gaseous SeH(vinyl), name: hydrido(vinyl)selenium | binary-encounter-Bethe (BEB) theory on G0W0 levels//ωB97X-D3(BJ) (remark: not checked against measurements) | total electron-impact ionization cross section at 10 eV: 0.322 Å² | total electron-impact ionization cross section at 12 eV: 0.857 Å² | total electron-impact ionization cross section at 15 eV: 2.21 Å² | total electron-impact ionization cross section at 20 eV: 4.53 Å² | total electron-impact ionization cross section at 30 eV: 7.63 Å² | total electron-impact ionization cross section at 50 eV: 9.81 Å²
gaseous BMe2(NC4H8), name: dimethyl(pyrrolidino)borane | binary-encounter-Bethe (BEB) theory on G0W0 levels//ωB97X-D3(BJ) (remark: not checked against measurements) | total electron-impact ionization cross section at 10 eV: 0.145 Å² | total electron-impact ionization cross section at 12 eV: 0.599 Å² | total electron-impact ionization cross section at 15 eV: 2.77 Å² | total electron-impact ionization cross section at 20 eV: 7.69 Å² | total electron-impact ionization cross section at 30 eV: 14.9 Å² | total electron-impact ionization cross section at 50 eV: 20.7 Å²
gaseous BiF, name: bismuth monofluoride | binary-encounter-Bethe (BEB) theory on G0W0 levels//ωB97X-D3(BJ) (remark: not checked against measurements) | total electron-impact ionization cross section at 10 eV: 0.371 Å² | total electron-impact ionization cross section at 12 eV: 0.904 Å² | total electron-impact ionization cross section at 15 eV: 1.70 Å² | total electron-impact ionization cross section at 20 eV: 2.98 Å² | total electron-impact ionization cross section at 30 eV: 4.61 Å² | total electron-impact ionization cross section at 50 eV: 5.73 Å²
gaseous ScH2(OH), name: dihydrido(hydroxo)scandium | binary-encounter-Bethe (BEB) theory on G0W0 levels//ωB97X-D3(BJ) (remark: not checked against measurements) | total electron-impact ionization cross section at 10 eV: 0.0518 Å² | total electron-impact ionization cross section at 12 eV: 0.641 Å² | total electron-impact ionization cross section at 15 eV: 1.87 Å² | total electron-impact ionization cross section at 20 eV: 3.56 Å² | total electron-impact ionization cross section at 30 eV: 5.50 Å² | total electron-impact ionization cross section at 50 eV: 6.87 Å²
gaseous Sb(OH), name: hydroxoantimony | binary-encounter-Bethe (BEB) theory on G0W0 levels//ωB97X-D3(BJ) (remark: not checked against measurements) | total electron-impact ionization cross section at 10 eV: 0.484 Å² | total electron-impact ionization cross section at 12 eV: 1.06 Å² | total electron-impact ionization cross section at 15 eV: 2.11 Å² | total electron-impact ionization cross section at 20 eV: 3.65 Å² | total electron-impact ionization cross section at 30 eV: 5.54 Å² | total electron-impact ionization cross section at 50 eV: 6.77 Å²
gaseous AsMe2(iPr), name: isopropyldimethylarsine | binary-encounter-Bethe (BEB) theory on G0W0 levels//ωB97X-D3(BJ) (remark: not checked against measurements) | total electron-impact ionization cross section at 10 eV: 0.363 Å² | total electron-impact ionization cross section at 12 eV: 1.19 Å² | total electron-impact ionization cross section at 15 eV: 3.30 Å² | total electron-impact ionization cross section at 20 eV: 8.01 Å² | total electron-impact ionization cross section at 30 eV: 14.5 Å² | total electron-impact ionization cross section at 50 eV: 19.3 Å²
gaseous TaOF, name: fluorooxotantalum | binary-encounter-Bethe (BEB) theory on G0W0 levels//ωB97X-D3(BJ) (remark: not checked against measurements; spin-contaminated) | total electron-impact ionization cross section at 10 eV: 0.425 Å² | total electron-impact ionization cross section at 12 eV: 0.904 Å² | total electron-impact ionization cross section at 15 eV: 1.79 Å² | total electron-impact ionization cross section at 20 eV: 3.39 Å² | total electron-impact ionization cross section at 30 eV: 5.49 Å² | total electron-impact ionization cross section at 50 eV: 7.18 Å²
gaseous WO2(NMe2)2, name: bis(dimethylamido)dioxotungsten | binary-encounter-Bethe (BEB) theory on G0W0 levels//ωB97X-D3(BJ) (remark: not checked against measurements) | total electron-impact ionization cross section at 10 eV: 0.217 Å² | total electron-impact ionization cross section at 12 eV: 0.933 Å² | total electron-impact ionization cross section at 15 eV: 3.13 Å² | total electron-impact ionization cross section at 20 eV: 8.34 Å² | total electron-impact ionization cross section at 30 eV: 16.1 Å² | total electron-impact ionization cross section at 50 eV: 22.8 Å²
gaseous SnMe3(SiCl3), name: trimethyl(trichlorosilyl)tin | binary-encounter-Bethe (BEB) theory on G0W0 levels//ωB97X-D3(BJ) (remark: not checked against measurements) | total electron-impact ionization cross section at 10 eV: 0.0444 Å² | total electron-impact ionization cross section at 12 eV: 0.849 Å² | total electron-impact ionization cross section at 15 eV: 3.95 Å² | total electron-impact ionization cross section at 20 eV: 10.8 Å² | total electron-impact ionization cross section at 30 eV: 19.7 Å² | total electron-impact ionization cross section at 50 eV: 26.2 Å²
gaseous Ge(NHMe)(NEtMe), name: (ethylmethylamido)(methylamido)germanium | binary-encounter-Bethe (BEB) theory on G0W0 levels//ωB97X-D3(BJ) (remark: not checked against measurements) | total electron-impact ionization cross section at 10 eV: 0.611 Å² | total electron-impact ionization cross section at 12 eV: 1.68 Å² | total electron-impact ionization cross section at 15 eV: 3.85 Å² | total electron-impact ionization cross section at 20 eV: 8.55 Å² | total electron-impact ionization cross section at 30 eV: 15.2 Å² | total electron-impact ionization cross section at 50 eV: 20.3 Å²
gaseous SeH(OMe), name: hydrido(methoxo)selenium | binary-encounter-Bethe (BEB) theory on G0W0 levels//ωB97X-D3(BJ) (remark: not checked against measurements) | total electron-impact ionization cross section at 10 eV: 0.151 Å² | total electron-impact ionization cross section at 12 eV: 0.638 Å² | total electron-impact ionization cross section at 15 eV: 1.68 Å² | total electron-impact ionization cross section at 20 eV: 3.71 Å² | total electron-impact ionization cross section at 30 eV: 6.62 Å² | total electron-impact ionization cross section at 50 eV: 8.93 Å²
gaseous MoO2H, name: hydridodioxomolybdenum | binary-encounter-Bethe (BEB) theory on G0W0 levels//ωB97X-D3(BJ) (remark: not checked against measurements) | total electron-impact ionization cross section at 10 eV: 0.0457 Å² | total electron-impact ionization cross section at 12 eV: 0.196 Å² | total electron-impact ionization cross section at 15 eV: 1.06 Å² | total electron-impact ionization cross section at 20 eV: 2.96 Å² | total electron-impact ionization cross section at 30 eV: 5.43 Å² | total electron-impact ionization cross section at 50 eV: 7.56 Å²
gaseous Ge(CF3), name: (trifluoromethyl)germanium | binary-encounter-Bethe (BEB) theory on G0W0 levels//ωB97X-D3(BJ) (remark: not checked against measurements) | total electron-impact ionization cross section at 10 eV: 0.284 Å² | total electron-impact ionization cross section at 12 eV: 0.705 Å² | total electron-impact ionization cross section at 15 eV: 1.33 Å² | total electron-impact ionization cross section at 20 eV: 2.72 Å² | total electron-impact ionization cross section at 30 eV: 5.24 Å² | total electron-impact ionization cross section at 50 eV: 7.57 Å²
gaseous WF5(NiPr2), name: (diisopropylamido)pentafluorotungsten | binary-encounter-Bethe (BEB) theory on Hartree-Fock orbitals with an ωB97M-V threshold (remark: not checked against measurements) | total electron-impact ionization cross section at 10 eV: 0.0245 Å² | total electron-impact ionization cross section at 12 eV: 0.241 Å² | total electron-impact ionization cross section at 15 eV: 0.847 Å² | total electron-impact ionization cross section at 20 eV: 4.34 Å² | total electron-impact ionization cross section at 30 eV: 12.1 Å² | total electron-impact ionization cross section at 50 eV: 20.0 Å²
gaseous NbOF2, name: difluorooxoniobium | binary-encounter-Bethe (BEB) theory on G0W0 levels//ωB97X-D3(BJ) (remark: not checked against measurements) | total electron-impact ionization cross section at 10 eV: 0.0628 Å² | total electron-impact ionization cross section at 12 eV: 0.211 Å² | total electron-impact ionization cross section at 15 eV: 0.668 Å² | total electron-impact ionization cross section at 20 eV: 2.19 Å² | total electron-impact ionization cross section at 30 eV: 4.59 Å² | total electron-impact ionization cross section at 50 eV: 6.94 Å²
gaseous MoCl5(NMe3), name: pentachloro(trimethylamine)molybdenum | binary-encounter-Bethe (BEB) theory on Hartree-Fock orbitals with an ωB97M-V threshold (remark: not checked against measurements; its ionization threshold is unsure) | total electron-impact ionization cross section at 10 eV: 0.0828 Å² | total electron-impact ionization cross section at 12 eV: 0.340 Å² | total electron-impact ionization cross section at 15 eV: 2.81 Å²
gaseous SbCl2(NHtBu), name: (tert-butylamido)dichloroantimony | binary-encounter-Bethe (BEB) theory on Hartree-Fock orbitals with an ωB97M-V threshold (remark: not checked against measurements) | total electron-impact ionization cross section at 10 eV: 0.140 Å² | total electron-impact ionization cross section at 12 eV: 0.696 Å² | total electron-impact ionization cross section at 15 eV: 2.78 Å² | total electron-impact ionization cross section at 20 eV: 7.91 Å² | total electron-impact ionization cross section at 30 eV: 15.3 Å² | total electron-impact ionization cross section at 50 eV: 21.3 Å²